Relaxed structures from a DFT study of a Ga vacancy near the interface of SiO2 on the polar faces of GaN

They can include metastable forms and reference structures, such as a clean host or a free molecule. Learned potentials proposed many of the starting structures, and made any amorphous part.

A periodic cell (Ga78H6N75O73Si33, charge +1, net moment 2 μB), relaxed in r2SCAN:
265
Lattice="11.4786 0 0 -0.4415 11.4701 0 0.483 -0.349 25.1699" pbc="T T T"
N 2.277 8.865 0.402
N 8.45 7.217 0.499
N 4.593 11.152 0.569
N 9.375 4.2 0.702
N 6.244 4.91 0.738
N 3.217 5.76 0.709
N 0.107 6.498 0.712
N 5.396 8.042 0.668
N 1.886 0.475 0.841
N 10.695 9.578 0.83
N 7.71 10.381 0.826
N 10.309 1.202 0.908
N 7.19 1.95 0.897
N 1.008 3.487 0.854
N 4.104 2.747 0.961
Ga 4.049 9.381 1.144
Ga 3.715 0.905 1.343
Ga 8.01 5.452 1.269
Ga 1.869 7.081 1.254
Ga 10.239 7.749 1.254
Ga 7.177 8.567 1.296
Ga 1.016 10.104 1.314
Ga 6.751 0.134 1.377
Ga 8.974 2.448 1.437
Ga 2.76 4.025 1.442
Ga 11.118 4.756 1.36
Ga 4.995 6.249 1.368
Ga 0.561 1.719 1.498
Ga 5.874 3.216 1.525
Ga 9.439 10.904 1.496
N 3.905 9.499 3.096
N 1.887 7.053 3.247
N 10.251 7.777 3.249
N 7.367 8.588 3.21
N 6.749 0.135 3.34
N 3.675 0.912 3.329
N 11.144 4.729 3.324
N 8.064 5.494 3.262
N 4.954 6.123 3.271
N 1.001 10.082 3.281
N 0.58 1.687 3.422
N 8.951 2.444 3.392
N 5.871 3.202 3.441
N 2.759 3.993 3.377
N 9.407 10.859 3.422
Ga 0.116 6.524 3.907
Ga 2.322 8.807 3.935
Ga 10.723 9.546 3.946
Ga 1.91 0.385 3.961
Ga 10.287 1.178 4.027
Ga 7.191 1.911 4.011
Ga 4.084 2.701 4.002
Ga 0.996 3.482 3.998
Ga 9.377 4.242 3.968
Ga 6.329 5.016 3.999
Ga 3.208 5.799 3.963
Ga 8.505 7.242 3.955
Ga 7.615 10.334 3.987
Ga 4.556 11.102 3.965
N 1.895 0.381 5.92
N 0.996 3.46 5.937
N 9.372 4.243 5.925
N 6.311 4.991 5.944
N 3.222 5.758 5.911
N 0.131 6.519 5.887
N 8.514 7.268 5.912
N 2.343 8.826 5.894
N 10.744 9.556 5.904
N 7.636 10.324 5.934
N 4.545 11.092 5.922
N 10.287 1.163 5.975
N 7.176 1.909 5.95
N 4.078 2.694 5.958
N 5.432 8.035 6.134
Ga 8.94 2.449 6.545
Ga 11.148 4.729 6.536
Ga 1.907 7.038 6.51
Ga 10.275 7.789 6.54
Ga 6.755 0.123 6.578
Ga 3.65 0.893 6.556
Ga 0.594 1.669 6.569
Ga 5.862 3.206 6.562
Ga 2.748 3.988 6.558
Ga 8.056 5.505 6.607
Ga 4.981 6.242 6.579
Ga 7.213 8.547 6.576
Ga 4.1 9.32 6.563
Ga 1.01 10.083 6.573
Ga 9.415 10.821 6.55
N 6.767 0.129 8.534
N 3.645 0.895 8.511
N 0.608 1.661 8.53
N 8.924 2.446 8.474
N 5.849 3.216 8.511
N 2.718 4 8.511
N 11.145 4.709 8.49
N 1.931 7.04 8.451
N 10.267 7.79 8.5
N 9.436 10.805 8.502
N 8.036 5.5 8.572
N 4.985 6.248 8.567
N 7.213 8.552 8.556
N 4.122 9.316 8.561
N 1.015 10.088 8.556
Ga 10.27 1.165 9.025
Ga 0.156 6.515 8.999
Ga 7.169 1.936 9.141
Ga 4.056 2.716 9.066
Ga 9.374 4.209 9.141
Ga 2.336 8.799 9.141
Ga 4.549 11.129 9.136
Ga 1.91 0.392 9.235
Ga 0.976 3.446 9.194
Ga 3.211 5.76 9.173
Ga 8.517 7.274 9.213
Ga 5.465 8.021 9.197
Ga 10.746 9.54 9.212
Ga 7.679 10.336 9.181
Ga 6.271 4.966 9.254
N 10.237 1.177 10.902
N 0.23 6.517 10.876
N 3.994 2.749 10.953
N 7.131 1.947 11.09
N 9.366 4.197 11.08
N 3.231 5.754 11.126
N 2.379 8.799 11.1
N 7.745 10.359 11.129
N 4.54 11.146 11.118
N 0.907 3.422 11.229
N 8.517 7.259 11.19
N 5.49 8.041 11.228
N 1.934 0.403 11.295
N 6.224 4.942 11.265
N 10.793 9.481 11.254
Ga 4.143 9.336 11.49
Ga 11.109 4.831 11.621
Ga 6.806 0.152 11.717
Ga 0.432 1.558 11.728
Ga 8.926 2.406 11.68
Ga 5.729 3.107 11.74
Ga 1.901 7.009 11.734
Ga 10.348 7.597 11.685
Ga 9.538 10.902 11.692
Ga 3.755 1.037 11.755
Ga 2.726 3.975 11.784
Ga 8.024 5.439 11.779
Ga 7.275 8.61 11.897
Ga 1.091 10.038 11.924
Ga 4.94 6.263 11.966
O 10.662 6.042 13.07
O 10.97 0.326 13.196
O 4.887 2.029 13.206
H 2.76 3.929 13.317
H 1.707 6.927 13.275
O 8.935 1.975 13.44
O 6.642 -0.183 13.453
O 8.203 5.294 13.563
O 7.401 8.916 13.691
O 1.447 9.748 13.666
O 4.82 6.361 13.786
Si 9.823 0.916 14.267
Si 9.621 5.571 14.254
Si 7.074 10.337 14.413
O 8.505 11.098 14.743
Si 4.965 2.411 14.813
O 6.061 3.626 14.866
O 3.134 8.044 14.856
Si 2.379 9.479 14.939
O 3.554 10.611 14.945
O 10.158 4.236 14.959
Si 3.927 6.652 15.102
O 3.509 2.899 15.317
O 2.802 5.462 15.254
O 9.635 6.822 15.277
O 10.574 1.665 15.484
O 5.427 1.181 15.74
O 0.984 3.473 15.685
O 6.102 10.223 15.719
Si 10.893 3.191 15.945
Si 2.49 4.01 15.914
O 7.365 5.846 16.016
Si 4.734 11.06 15.976
Si 6.78 4.316 16.155
O 1.543 9.544 16.304
Si 8.518 6.946 16.431
O 4.754 6.77 16.526
O 8.187 8.524 16.638
O 7.91 3.3 16.693
O 10.5 9.872 16.84
O 5.621 4.442 17.288
O 10.35 3.352 17.478
O 2.645 4.149 17.489
Si 0.488 9.587 17.502
Si 9.019 9.652 17.474
O 4.212 10.788 17.48
O 8.108 10.978 17.663
Si 5.265 5.932 17.849
O 9.114 6.471 17.858
Si 8.815 3.205 18.046
O 0.511 8.165 18.296
O 0.907 10.793 18.519
O 6.599 6.438 18.667
O 8.563 1.82 18.819
Si 2.746 4.878 18.909
O 4.067 5.825 18.922
Si 4.864 -0.179 19.008
Si 7.999 0.316 18.975
O 9.367 9.193 18.996
O 6.407 0.275 19.117
O 8.345 4.366 19.085
Si 8.13 5.975 19.053
O 1.454 5.806 19.191
O 3.976 1.158 19.26
Si 0.982 7.302 19.587
O 2.891 3.656 19.933
Si 1.177 -0.137 20.046
O 4.018 10.057 20.008
O 2.26 8.05 20.237
O 1.623 1.405 20.26
Si 3.103 2.098 20.261
Si 9.416 10.103 20.345
O 8.129 11.073 20.323
O 8.59 6.627 20.449
O 10.678 11.104 20.464
O 11.225 7.135 20.642
Si 2.855 9.384 20.931
O 1.666 10.475 21.047
Si 9.764 7.369 21.286
O 9.47 8.954 21.467
O 3.925 2.19 21.651
O 5.394 0.076 22.302
O 3.229 8.956 22.465
Si 4.809 1.492 22.781
O 9.662 6.758 22.812
O 5.719 8.976 23.389
O 6.021 2.266 23.549
O 4.914 4.466 23.501
O 11.063 4.586 23.537
O 1.099 7.652 23.48
O 9.764 2.229 23.627
O 8.368 4.426 23.622
O 2.321 5.049 23.556
O 6.972 6.567 23.641
O 1.119 1.218 23.736
O 7.799 -0.233 23.773
O 4.285 6.906 23.771
O 8.31 8.642 23.823
Si 2.253 8.717 23.759
Ga 5.612 10.719 23.764
O 9.921 10.657 23.817
O 3.702 1.005 23.924
Ga 0.751 5.906 23.915
Si 8.531 7.056 23.928
O 1.596 10.211 23.861
Si 9.791 3.771 24.045
Ga 6.611 4.045 23.961
Ga 10.854 0.901 24.099
Si 3.769 5.39 24.084
Si 5.734 7.57 24.058
Si 2.298 0.283 24.25
Si 8.45 10.18 24.225
H 7.657 1.571 25.041
H 1.501 3.085 25
H 11.12 9.35 24.983
H 4.665 2.427 25.116

A periodic cell (Ga78H6N75O73Si33, charge -1, net moment 2 μB), relaxed in r2SCAN:
265
Lattice="11.4786 0 0 -0.4415 11.4701 0 0.483 -0.349 25.1699" pbc="T T T"
N 2.28 8.865 0.397
N 8.46 7.218 0.488
N 4.599 11.153 0.557
N 9.379 4.199 0.691
N 6.25 4.904 0.725
N 3.22 5.758 0.697
N 0.113 6.499 0.712
N 5.405 8.044 0.659
N 1.89 0.474 0.841
N 10.698 9.58 0.826
N 7.713 10.393 0.801
N 10.314 1.203 0.906
N 7.195 1.949 0.891
N 1.013 3.485 0.85
N 4.111 2.747 0.964
Ga 4.061 9.381 1.138
Ga 3.723 0.903 1.348
Ga 8.014 5.458 1.265
Ga 5.005 6.251 1.341
Ga 1.877 7.079 1.259
Ga 10.239 7.751 1.27
Ga 1.018 10.102 1.321
Ga 6.757 0.131 1.379
Ga 8.976 2.448 1.438
Ga 2.767 4.024 1.44
Ga 11.12 4.755 1.362
Ga 7.197 8.577 1.351
Ga 0.564 1.717 1.504
Ga 5.882 3.216 1.528
Ga 9.434 10.901 1.503
N 3.892 9.508 3.08
N 4.943 6.065 3.24
N 1.896 7.049 3.244
N 7.309 8.571 3.208
N 6.754 0.13 3.334
N 3.68 0.908 3.329
N 11.149 4.726 3.318
N 8.069 5.497 3.25
N 10.267 7.768 3.25
N 1.006 10.078 3.279
N 0.586 1.686 3.421
N 8.955 2.447 3.389
N 5.877 3.199 3.44
N 2.762 3.989 3.372
N 9.414 10.866 3.42
Ga 0.115 6.526 3.91
Ga 8.464 7.288 3.926
Ga 2.328 8.803 3.944
Ga 10.717 9.541 3.942
Ga 1.914 0.381 3.962
Ga 10.287 1.173 4.026
Ga 7.197 1.899 4.01
Ga 4.089 2.696 4.004
Ga 0.998 3.479 4
Ga 9.377 4.25 3.966
Ga 6.349 5.011 4.006
Ga 3.2 5.792 3.976
Ga 7.607 10.269 3.96
Ga 4.567 11.091 3.969
N 1.893 0.378 5.918
N 7.172 1.906 5.948
N 0.994 3.457 5.933
N 9.37 4.241 5.918
N 6.306 4.99 5.941
N 3.219 5.753 5.908
N 0.129 6.517 5.884
N 8.506 7.269 5.899
N 2.34 8.825 5.894
N 10.741 9.554 5.9
N 7.631 10.316 5.923
N 4.54 11.084 5.922
N 10.284 1.16 5.974
N 4.076 2.69 5.955
N 5.409 8.026 6.063
Ga 8.936 2.448 6.538
Ga 11.145 4.729 6.533
Ga 1.909 7.035 6.513
Ga 10.258 7.785 6.53
Ga 7.148 8.526 6.537
Ga 9.399 10.809 6.537
Ga 6.755 0.11 6.564
Ga 3.653 0.884 6.551
Ga 0.591 1.666 6.564
Ga 5.859 3.21 6.558
Ga 2.749 3.99 6.56
Ga 8.051 5.515 6.594
Ga 4.987 6.287 6.572
Ga 4.13 9.278 6.556
Ga 1.01 10.074 6.568
N 1.928 7.034 8.443
N 6.762 0.126 8.528
N 3.64 0.895 8.508
N 0.603 1.658 8.525
N 8.919 2.443 8.469
N 5.844 3.211 8.51
N 2.714 3.998 8.504
N 11.139 4.705 8.48
N 10.263 7.786 8.494
N 9.43 10.803 8.496
N 8.032 5.497 8.566
N 4.98 6.234 8.568
N 7.213 8.549 8.552
N 4.108 9.319 8.578
N 1.009 10.083 8.551
Ga 10.264 1.161 9.014
Ga 0.158 6.512 9
Ga 7.163 1.932 9.131
Ga 4.048 2.719 9.064
Ga 9.369 4.21 9.13
Ga 2.329 8.788 9.144
Ga 4.542 11.122 9.125
Ga 1.905 0.384 9.219
Ga 0.974 3.448 9.182
Ga 6.262 4.969 9.246
Ga 3.213 5.759 9.189
Ga 8.508 7.277 9.2
Ga 5.459 8.013 9.159
Ga 10.74 9.534 9.197
Ga 7.67 10.323 9.166
N 10.23 1.173 10.896
N 0.221 6.51 10.87
N 3.985 2.749 10.953
N 7.125 1.943 11.085
N 9.354 4.193 11.074
N 3.217 5.751 11.119
N 2.363 8.785 11.099
N 7.738 10.358 11.124
N 4.534 11.143 11.118
N 0.899 3.418 11.21
N 8.51 7.256 11.191
N 5.485 8.035 11.223
N 10.789 9.478 11.248
N 1.925 0.395 11.285
N 6.217 4.94 11.268
Ga 4.128 9.322 11.45
Ga 11.104 4.83 11.601
Ga 6.796 0.147 11.703
Ga 3.744 1.033 11.732
Ga 0.434 1.564 11.695
Ga 8.919 2.403 11.668
Ga 5.72 3.108 11.726
Ga 10.347 7.589 11.661
Ga 9.534 10.895 11.678
Ga 2.715 3.985 11.799
Ga 8.016 5.436 11.775
Ga 1.888 6.989 11.794
Ga 7.263 8.606 11.882
Ga 1.093 10.023 11.914
Ga 4.914 6.261 11.951
O 10.644 6.014 13.065
O 10.957 0.31 13.193
O 4.884 2.04 13.213
H 2.711 3.906 13.324
H 1.668 6.933 13.303
O 8.946 1.989 13.439
O 6.656 -0.146 13.454
O 8.186 5.288 13.569
O 7.396 8.937 13.683
O 1.461 9.77 13.668
O 4.801 6.362 13.787
Si 9.61 5.565 14.243
Si 9.826 0.918 14.256
Si 7.074 10.356 14.403
Si 4.965 2.421 14.809
O 8.499 11.115 14.764
O 6.064 3.635 14.873
O 3.173 8.081 14.908
Si 2.389 9.496 14.938
O 10.135 4.243 14.989
O 3.546 10.649 14.957
Si 3.934 6.669 15.112
O 3.517 2.911 15.338
O 2.813 5.487 15.321
O 9.627 6.825 15.267
O 10.585 1.668 15.475
O 5.438 1.2 15.75
O 0.984 3.493 15.686
O 6.1 10.235 15.713
Si 10.896 3.193 15.942
Si 2.495 4.02 15.925
O 7.371 5.843 16.03
Si 4.739 11.08 15.974
Si 6.783 4.313 16.159
O 1.54 9.564 16.302
Si 8.523 6.946 16.427
O 4.787 6.78 16.531
O 8.188 8.525 16.643
O 7.911 3.296 16.703
O 10.498 9.882 16.842
O 5.63 4.439 17.3
O 10.358 3.336 17.484
O 2.632 4.107 17.511
Si 0.491 9.598 17.499
Si 9.018 9.658 17.473
O 4.226 10.802 17.484
O 8.104 10.981 17.67
Si 5.274 5.932 17.848
O 9.121 6.474 17.856
Si 8.823 3.202 18.049
O 0.512 8.174 18.294
O 0.909 10.805 18.516
O 6.605 6.433 18.678
O 8.565 1.821 18.829
Si 2.748 4.869 18.911
O 4.067 5.819 18.912
Si 4.867 -0.176 19.015
Si 8.002 0.316 18.985
O 9.368 9.199 18.993
O 6.411 0.277 19.134
O 8.361 4.368 19.087
Si 8.14 5.978 19.053
O 1.457 5.807 19.178
O 3.982 1.163 19.268
Si 0.987 7.303 19.58
Si 1.187 -0.132 20.047
O 2.896 3.663 19.956
O 4.017 10.05 19.997
O 2.267 8.049 20.222
O 1.638 1.407 20.272
Si 3.12 2.103 20.282
Si 9.428 10.106 20.345
O 8.136 11.071 20.328
O 8.601 6.634 20.444
O 10.683 11.116 20.454
O 11.232 7.127 20.634
Si 2.861 9.378 20.933
O 1.667 10.464 21.038
Si 9.775 7.366 21.292
O 9.498 8.955 21.459
O 3.954 2.198 21.656
O 5.339 0.045 22.308
O 3.229 8.932 22.455
Si 4.829 1.482 22.795
O 9.663 6.756 22.808
O 5.729 8.974 23.376
O 4.914 4.464 23.495
O 11.06 4.6 23.527
O 2.325 5.069 23.536
O 1.094 7.662 23.478
O 6.051 2.239 23.552
O 9.793 2.235 23.604
O 8.362 4.401 23.604
O 6.986 6.577 23.633
O 7.809 -0.233 23.731
O 1.125 1.211 23.727
O 4.293 6.911 23.765
Si 2.261 8.715 23.764
O 8.334 8.655 23.794
O 1.629 10.221 23.846
Ga 5.622 10.72 23.751
O 9.928 10.665 23.797
O 3.697 1.048 23.938
Ga 0.755 5.912 23.926
Si 8.538 7.072 23.936
Si 9.792 3.773 24.037
Ga 6.604 4.007 23.959
Ga 10.862 0.902 24.109
Si 3.777 5.393 24.073
Si 5.744 7.573 24.059
Si 8.456 10.189 24.215
Si 2.311 0.292 24.254
H 7.651 1.57 25.035
H 1.506 3.078 24.997
H 11.12 9.349 24.98
H 4.673 2.423 25.119

A periodic cell (Ga78H6N75O73Si33, charge +3), relaxed in r2SCAN:
265
Lattice="11.4786 0 0 -0.4415 11.4701 0 0.483 -0.349 25.1699" pbc="T T T"
N 5.512 8.16 0.414
N 2.306 8.86 0.385
N 8.498 7.238 0.495
N 3.27 5.822 0.617
N 9.393 4.21 0.674
N 6.262 4.952 0.713
N 0.129 6.505 0.679
N 1.952 0.495 0.848
N 1.056 3.522 0.823
N 10.737 9.602 0.845
N 7.753 10.489 0.78
N 10.379 1.243 0.888
N 7.184 1.954 0.871
N 4.132 2.722 0.921
Ga 5.049 6.369 1.148
Ga 4.092 9.251 1.08
Ga 8.041 5.479 1.227
Ga 1.881 7.081 1.197
Ga 10.279 7.77 1.241
Ga 2.823 4.065 1.336
Ga 11.138 4.767 1.321
Ga 7.248 8.65 1.283
Ga 1.066 10.126 1.287
Ga 6.795 0.153 1.441
Ga 8.997 2.457 1.387
Ga 3.703 0.932 1.481
Ga 0.622 1.751 1.478
Ga 5.889 3.255 1.494
N 4.544 10.995 1.533
Ga 9.495 10.953 1.484
N 8.077 5.576 3.235
N 4.972 6.538 3.199
N 1.881 7.072 3.224
N 10.305 7.819 3.243
N 7.311 8.647 3.176
N 4.185 8.7 3.181
N 2.804 4.054 3.307
N 11.162 4.761 3.296
N 1.11 10.119 3.275
N 6.89 0.239 3.413
N 0.617 1.732 3.408
N 8.982 2.513 3.357
N 5.881 3.33 3.425
N 9.487 10.919 3.414
N 3.656 1.024 3.45
Ga 4.631 11.198 3.719
N 4.805 7.78 3.815
Ga 9.387 4.306 3.938
Ga 6.343 5.15 3.938
Ga 3.153 5.812 3.91
Ga 0.105 6.544 3.886
Ga 8.495 7.374 3.857
Ga 10.772 9.586 3.916
Ga 7.686 10.328 3.931
Ga 1.919 0.44 3.999
Ga 10.311 1.242 3.998
Ga 7.238 2.022 4.011
Ga 4.113 2.792 4.018
Ga 1.019 3.524 3.96
Ga 2.277 8.795 3.966
N 4.578 11.102 5.809
N 1.899 0.414 5.948
N 1.006 3.504 5.906
N 9.374 4.298 5.905
N 6.318 5.09 5.899
N 3.232 5.806 5.867
N 0.154 6.546 5.872
N 8.527 7.314 5.878
N 2.347 8.845 5.903
N 10.762 9.593 5.891
N 7.664 10.369 5.92
N 10.303 1.227 5.959
N 7.191 1.977 5.95
N 4.102 2.769 5.969
Ga 6.772 0.172 6.538
Ga 3.663 0.96 6.521
Ga 11.151 4.761 6.54
Ga 1.902 7.056 6.548
Ga 10.331 7.816 6.537
Ga 9.466 10.901 6.546
Ga 0.602 1.722 6.583
Ga 8.959 2.505 6.552
Ga 5.89 3.24 6.572
Ga 2.723 4.001 6.581
Ga 8.082 5.559 6.609
Ga 0.98 10.14 6.614
Ga 4.904 6.007 6.7
Ga 7.55 8.68 6.7
Ga 3.906 9.579 6.654
N 6.77 0.17 8.503
N 3.662 0.925 8.481
N 0.622 1.699 8.535
N 8.933 2.481 8.475
N 5.856 3.276 8.509
N 2.722 4.044 8.508
N 11.148 4.74 8.482
N 1.931 7.067 8.458
N 10.268 7.824 8.492
N 4.134 9.343 8.524
N 9.446 10.839 8.496
N 8.037 5.539 8.568
N 4.986 6.3 8.558
N 7.212 8.587 8.558
N 1.026 10.114 8.573
Ga 10.283 1.206 9.044
Ga 0.151 6.538 9.043
Ga 7.176 1.979 9.148
Ga 4.059 2.755 9.079
Ga 0.975 3.485 9.226
Ga 9.384 4.24 9.159
Ga 3.188 5.791 9.24
Ga 5.466 8.061 9.23
Ga 2.323 8.809 9.194
Ga 10.747 9.566 9.245
Ga 7.686 10.41 9.207
Ga 4.567 11.188 9.159
Ga 1.924 0.429 9.253
Ga 6.293 5 9.303
Ga 8.542 7.287 9.255
N 10.238 1.201 10.915
N 0.223 6.539 10.905
N 3.987 2.778 10.953
N 7.122 1.974 11.091
N 9.357 4.222 11.09
N 3.228 5.785 11.134
N 2.389 8.816 11.119
N 7.74 10.39 11.137
N 4.537 11.175 11.11
N 0.902 3.45 11.236
N 8.513 7.285 11.208
N 5.482 8.072 11.224
N 1.934 0.423 11.308
N 6.213 4.98 11.285
N 10.788 9.498 11.261
Ga 4.137 9.374 11.537
Ga 6.801 0.186 11.745
Ga 0.434 1.588 11.737
Ga 8.921 2.43 11.697
Ga 11.104 4.858 11.658
Ga 10.354 7.606 11.736
Ga 9.54 10.924 11.718
Ga 3.752 1.073 11.782
Ga 5.715 3.131 11.758
Ga 2.722 4.011 11.829
Ga 8.022 5.461 11.814
Ga 1.895 7.016 11.836
Ga 7.271 8.637 11.917
Ga 4.905 6.286 12.019
Ga 1.089 10.048 11.95
O 10.614 6.036 13.107
O 10.924 0.31 13.216
O 4.865 2.027 13.208
H 2.763 3.957 13.348
H 1.688 6.922 13.34
O 8.885 1.95 13.441
O 6.13 11.238 13.452
O 8.17 5.285 13.59
O 7.377 8.914 13.708
O 1.423 9.68 13.673
O 4.741 6.402 13.828
Si 9.775 0.903 14.288
Si 9.583 5.554 14.303
Si 7.018 10.325 14.441
Si 4.915 2.387 14.832
O 8.435 11.105 14.776
O 6.027 3.583 14.913
O 3.507 10.578 14.936
O 10.097 4.216 15.026
O 3.071 8.018 15.038
Si 2.324 9.45 14.982
Si 3.887 6.629 15.198
O 3.45 2.85 15.32
O 9.584 6.799 15.335
O 2.801 5.415 15.386
O 10.539 1.647 15.493
O 5.385 1.148 15.736
O 6.045 10.205 15.746
O 0.934 3.469 15.763
Si 10.846 3.161 16.001
Si 2.462 3.952 15.994
Si 4.665 11.038 15.984
O 7.373 5.716 16.088
Si 6.745 4.207 16.236
O 1.44 9.623 16.309
Si 8.477 6.858 16.503
O 4.771 6.713 16.594
O 8.082 8.428 16.713
O 7.832 3.145 16.792
O 10.388 9.79 16.881
O 5.583 4.356 17.356
O 10.286 3.248 17.538
Si 0.402 9.579 17.515
Si 8.924 9.556 17.524
O 4.092 10.808 17.481
O 2.648 3.978 17.578
O 8.03 10.889 17.773
Si 5.234 5.848 17.915
O 9.087 6.399 17.931
Si 8.764 3.088 18.13
O 0.498 8.158 18.307
O 0.741 10.809 18.536
O 6.571 6.343 18.743
Si 4.718 -0.173 19.014
Si 7.869 0.236 19.034
O 8.52 1.706 18.961
Si 2.705 4.779 18.965
O 4.029 5.724 18.979
O 6.29 0.216 19.114
O 1.412 5.743 19.14
Si 8.103 5.881 19.118
O 9.259 9.111 19.056
O 8.313 4.269 19.152
O 3.873 1.168 19.331
Si 0.965 7.236 19.559
O 3.863 10.052 19.997
Si 1.015 -0.174 20.075
O 2.789 3.613 20.071
O 2.245 7.941 20.257
O 1.526 1.328 20.379
Si 3.001 2.05 20.393
Si 9.314 10.009 20.394
O 8.576 6.534 20.518
O 7.853 10.847 20.476
O 10.469 11.129 20.454
O 11.21 7.084 20.621
Si 2.724 9.332 20.913
O 1.436 10.313 21.027
Si 9.773 7.288 21.3
O 9.438 8.878 21.512
O 5.621 0.242 21.793
O 3.798 2.069 21.809
Ga 6.437 10.548 22.192
O 3.186 9.013 22.452
Si 4.927 1.354 22.722
O 9.756 6.734 22.85
O 5.929 8.917 22.793
O 4.977 4.525 23.436
O 7.896 -0.309 23.535
O 6.036 2.21 23.547
O 11.119 4.547 23.524
O 2.38 5.157 23.469
O 7.093 6.58 23.53
O 1.078 7.666 23.474
O 9.873 2.19 23.613
O 8.389 4.333 23.588
O 4.392 7 23.65
O 1.322 1.247 23.745
Si 2.23 8.726 23.741
Si 5.875 7.665 23.765
O 10.035 10.678 23.827
O 3.982 0.579 23.876
Ga 6.627 3.979 23.883
Ga 0.766 5.908 23.863
Si 8.612 7.077 23.934
O 8.393 8.667 23.86
O 1.532 10.187 23.926
Si 9.832 3.739 24.011
Si 3.842 5.484 23.963
Ga 11.031 0.916 24.077
Si 2.446 0.229 24.244
Si 8.55 10.22 24.208
H 7.605 1.567 25.014
H 1.528 3.094 24.969
H 11.173 9.383 24.998
H 4.742 2.324 25.075
